zincblende indium nitride, (110) slab, thickness t = 7.1 Å
functional: PBEsol
nearest-neighbor distance averaged over all atoms: 2.104 Å
distance between the top and bottom atomic planes of the slab: 5.402 Å
smallest interatomic separation: 2.063 Å

cesium tellurium chloride (Cs2TeCl6) (Fm-3m), (111) slab, thickness t = 11.6 Å
functional: LDA
nearest-neighbor distance averaged over all atoms: 2.752 Å
distance between the top and bottom atomic planes of the slab: 8.719 Å

CrSbS3 (P3m1), sheet, 1 layer
functional: rev-vdW-DF2
nearest-neighbor distance averaged over all atoms: 2.411 Å
vertical distance between the top and bottom atoms: 6.278 Å
a: 3.764 Å

nickel phosphorus trisulfide (NiPS3) (C2/m), 2D sheet, 1 monolayer
functional: PBE+D3(BJ)
remark: not the ground state
nearest-neighbor distance averaged over all atoms: 2.123 Å
vertical distance between the top and bottom atoms: 3.053 Å
a: 5.764 Å

FeB-type TiSi (Pnma), (100) surface, 9.8 Å film
functional: PBE
nearest-neighbor distance averaged over all atoms: 2.462 Å
distance between the top and bottom atomic planes of the slab: 8.158 Å
smallest interatomic separation: 2.383 Å

ordered Sb2Se2.5S0.5, 2D sheet
functional: PBE
nearest-neighbor distance averaged over all atoms: 2.651 Å
vertical distance between the top and bottom atoms: 5.753 Å
a: 8.021 Å
lattice parameter b: 10.61 Å
mean shortest distance from S to any other atom: 2.446 Å
mean shortest distance from Se to any other atom: 2.713 Å

ferroelectric lithium niobate (R3c), (11-20) slab, thickness t = 7.7 Å
functional: PBEsol
nearest-neighbor distance averaged over all atoms: 1.884 Å
distance between the top and bottom atomic planes of the slab: 7.952 Å
smallest interatomic separation: 1.759 Å

SrRh2Ge2 (I4/mmm), (101) surface, 11.8 Å film
functional: PBE
nearest-neighbor distance averaged over all atoms: 2.586 Å
distance between the top and bottom atomic planes of the slab: 10.94 Å
smallest interatomic separation: 2.352 Å

PtRhO4 (Cmmm), (010) slab, thickness t = 6.5 Å
functional: PBE
nearest-neighbor distance averaged over all atoms: 1.979 Å
distance between the top and bottom atomic planes of the slab: 5.803 Å
smallest interatomic separation: 1.938 Å

rocksalt titanium nitride (Fm-3m), (001) slab, thickness t = 8.4 Å
functional: PBEsol
nearest-neighbor distance averaged over all atoms: 2.028 Å
distance between the top and bottom atomic planes of the slab: 6.388 Å
smallest interatomic separation: 1.957 Å

Ru2CSi (P21), (100) slab, thickness t = 8.8 Å
functional: PBEsol
nearest-neighbor distance averaged over all atoms: 2.068 Å
distance between the top and bottom atomic planes of the slab: 7.435 Å
smallest interatomic separation: 1.914 Å

BiIn2 (P63/mmc), (11-20) slab, thickness t = 8.1 Å
functional: PBEsol
nearest-neighbor distance averaged over all atoms: 3.134 Å
distance between the top and bottom atomic planes of the slab: 5.388 Å
smallest interatomic separation: 2.983 Å

Pd2LaSb2 (P4/nmm), (100) slab, thickness t = 9.4 Å
functional: PBE
nearest-neighbor distance averaged over all atoms: 2.758 Å
distance between the top and bottom atomic planes of the slab: 7.672 Å
smallest interatomic separation: 2.608 Å

lead selenide (PbSe), (001) slab, thickness ≈ 9 Å, Mg substituted for the outermost Pb
functional: PBEsol
nearest-neighbor distance averaged over all atoms: 2.829 Å
vertical distance between the top and bottom atoms: 6.015 Å
nearest-neighbour separation between a substitutional atom and the host film: 2.650 Å

YPtGa (P-62m), (10-10) surface, 12.6 Å film
functional: r2SCAN
nearest-neighbor distance averaged over all atoms: 2.727 Å
distance between the top and bottom atomic planes of the slab: 11.17 Å
smallest interatomic separation: 2.624 Å

gupeiite (triiron silicide), (110) slab, thickness t = 4.0 Å
functional: PBE
nearest-neighbor distance averaged over all atoms: 2.404 Å
distance between the top and bottom atomic planes of the slab: 2.332 Å
smallest interatomic separation: 2.397 Å

O1-NiO2 (P-3m1), sheet, 1 layer
functional: PBE+D3(BJ)
nearest-neighbor distance averaged over all atoms: 1.881 Å
vertical distance between the top and bottom atoms: 1.896 Å
a: 2.814 Å

LiNa2Te3 (Cmcm), (100) slab, thickness t = 14.1 Å
functional: PBEsol
nearest-neighbor distance averaged over all atoms: 3.016 Å
distance between the top and bottom atomic planes of the slab: 11.39 Å
smallest interatomic separation: 2.964 Å

Sn4C3Ge (P3m1), (11-20) slab, thickness t = 9.4 Å
functional: PBE
nearest-neighbor distance averaged over all atoms: 2.234 Å
distance between the top and bottom atomic planes of the slab: 9.428 Å
smallest interatomic separation: 2.061 Å

Li3Cl2I (I4/mmm), (100) slab, thickness t = 3.9 Å
functional: PBEsol
nearest-neighbor distance averaged over all atoms: 2.446 Å
distance between the top and bottom atomic planes of the slab: 3.168 Å
smallest interatomic separation: 2.337 Å

naquite (iron monosilicide), (001) slab, thickness t = 6.7 Å
functional: PBE
remark: doubtful
nearest-neighbor distance averaged over all atoms: 2.312 Å
distance between the top and bottom atomic planes of the slab: 5.198 Å
smallest interatomic separation: 2.301 Å

YSc2N3 (P-3m1), (10-10) surface, 8.5 Å film
functional: PBE
nearest-neighbor distance averaged over all atoms: 2.109 Å
distance between the top and bottom atomic planes of the slab: 7.031 Å
smallest interatomic separation: 1.993 Å

PdPtSi (I-4m2), (100) slab, thickness t = 8.1 Å
functional: PBEsol
nearest-neighbor distance averaged over all atoms: 2.410 Å
distance between the top and bottom atomic planes of the slab: 6.044 Å
smallest interatomic separation: 2.392 Å

FeAl (Pm-3m), (110) slab, thickness t = 4.0 Å
functional: PBEsol
nearest-neighbor distance averaged over all atoms: 2.536 Å
distance between the top and bottom atomic planes of the slab: 2.775 Å
smallest interatomic separation: 2.518 Å